DFT results

| formula | system | theory | remark | solution energy (corundum and H2O consumed, monoclinic HfO2 formed) [eV per Al] |
|---|---|---|---|---|
| slab model of the orthorhombic Pca21 HfO2 (111) surface (free-standing, 6 cation layers) | polar axis c, with 1 × (OH⁻ added on the positive face and H⁺ added on the negative face), doped with 1 Al for Hf and 1 interstitial H per 45 Å² cell, dopants in the middle layers | r²SCAN+rVV10 | not checked against measurements | 1.036 |